{"compound": "V2WAl", "space_group": "#40", "method": "r2SCAN", "site moments (W) [μB]": -0.06}
{"compound": "K2EuNb5O15", "space_group": "Pbam", "method": "r2SCAN", "site moments (Eu) [μB]": 6.09}
{"compound": "La5Ni2Zn", "space_group": "#140", "method": "r2SCAN", "site moments (Ni) [μB]": 0.08}
{"compound": "Fe2Pd3Pt3", "space_group": "#47", "method": "r2SCAN", "site moments (Fe) [μB]": 3.57}
{"compound": "Ni2Pt", "space_group": "#63", "method": "r2SCAN", "site moments (Ni) [μB]": 0.88, "site moments (Pt) [μB]": 0.38}
{"compound": "EuFe4Al8", "space_group": "#139", "method": "r2SCAN", "site moments (Eu) [μB]": -6.68, "site moments (Fe) [μB]": 2.14}
{"compound": "K2LiMnAs2", "space_group": "#72", "method": "r²SCAN+rVV10", "site moments (Mn) [μB]": 3.87, "site moments (As) [μB]": -0.10}
{"compound": "CeHIBr", "space_group": "#164", "method": "r²SCAN+rVV10", "site moments (Ce) [μB]": 0.94}
{"compound": "CoRhAsO6", "space_group": "#163", "method": "r²SCAN+U", "site moments (Co) [μB]": 2.73, "site moments (Rh) [μB]": 0.68, "site moments (O) [μB]": 0.20}
{"compound": "MnIrP", "space_group": "#62", "method": "r2SCAN", "site moments (Mn) [μB]": 3.66, "site moments (Ir) [μB]": -0.03, "site moments (P) [μB]": -0.08}
{"compound": "EuIn2P2", "space_group": "#194", "method": "r²SCAN+rVV10", "site moments (Eu) [μB]": 6.81}
{"compound": "Li2YPuF8", "space_group": "I-4", "method": "r2SCAN", "site moments (Pu) [μB]": 4.45}
{"compound": "LiSrPuCl6", "space_group": "#163", "method": "r²SCAN+rVV10", "site moments (Pu) [μB]": 4.71}
{"compound": "NiRh5Zn4", "space_group": "#123", "method": "r2SCAN", "site moments (Ni) [μB]": 1.18}
{"compound": "NiPtCm2O6", "space_group": "#14", "method": "r²SCAN+U", "site moments (Ni) [μB]": 1.67, "site moments (Pt) [μB]": 0.05}
{"compound": "TiNiRhGe", "space_group": "#119", "method": "r2SCAN", "site moments (Ti) [μB]": 0.16, "site moments (Ni) [μB]": 0.56, "site moments (Rh) [μB]": 0.23, "site moments (Ge) [μB]": 0.05}